Calculations on the crystalline Hf3TaC4–a-Al2O3 interface, interfacial oxygen 2 nm⁻² with r²SCAN with HSE06 band edges (remark: a learned potential made the glass; doubtful) yield a φBp of 2.933 eV.

With r²SCAN+rVV10, we obtain for an In(001) contact to TiS3 monolayer an energy per unit area to separate the interface into unrelaxed slabs of 0.466 J m⁻², an interfacial spacing of 3.112 Å, a work function Φ of the contact of 4.028 eV and a vacuum level change (sheet-covered minus bare surface) of 0.920 eV.

With r²SCAN+rVV10, we obtain for Fm-3m PrN(100) on P4/nmm BiOF(001) an interface separation energy of 1.20 J m⁻², a minimum distance across the interface d_min of 2.46 Å and an interface dipole potential of -0.50 eV.

With r²SCAN+rVV10, we obtain for the TiSi2(010) [Cmcm]/Zn2SnO4(100) [spinel (110)] interface (remark: this method failed a lab check: work of separation) an interface separation energy of 2.24 J m⁻².

Calculations on I41/amd MoB(001) on Pm-3m ZrIr3(100) with r²SCAN+rVV10 yield an interface separation energy of 5.54 J m⁻², a minimum distance across the interface d_min of 2.01 Å and a work function of the film minus that of the substrate of -0.47 eV.

Calculations on the ScAl3(100)/BaSrTi2O6(110) [perovskite (100)] interface with r²SCAN+rVV10 yield a minimum distance across the interface d_min of 2.13 Å and an interface dipole potential of -0.53 eV.

With r²SCAN+rVV10, we obtain for P3121 Te(10-10) on I-42d ZnGeAs2(100) an interface separation energy of 0.62 J m⁻², a minimum distance across the interface d_min of 2.58 Å and an interface dipole potential of -0.03 eV.

With r²SCAN+rVV10, we obtain for the Zn(0001)/Zr-terminated SrZrO3(101) interface an interfacial separation of 2.55 Å.

With r²SCAN+rVV10 with HSE06 band edges, we obtain for YBO3(100)/RaF2(110) a valence band discontinuity ΔEv (positive if higher in the film) of 1.66 eV and a conduction band discontinuity ΔEc (positive if higher in the film) of 0.97 eV.

Calculations on the a-In0.6Y0.4O1.5/GaN heterojunction with r²SCAN with hybrid band edges (remark: a learned potential made the glass; this method failed a lab check: barrier for electrons) yield a conduction-edge offset (insulator minus the semiconductor) of -0.957 eV.

Calculations on a Mo(100) contact to phosphorene monolayer with r²SCAN+rVV10 (remark: the sheet didn't stay whole) yield an energy per unit area to separate the interface into unrelaxed slabs of 6.772 J m⁻², an interfacial spacing of 1.542 Å, a work function Φ of the contact of 3.894 eV and a vacuum level change (sheet-covered minus bare surface) of 0.657 eV.

Calculations on the AuSn4(010)/Na4OI2(001) interface with r²SCAN+rVV10 yield a minimum distance across the interface d_min of 3.22 Å and an interface dipole potential of 0.18 eV.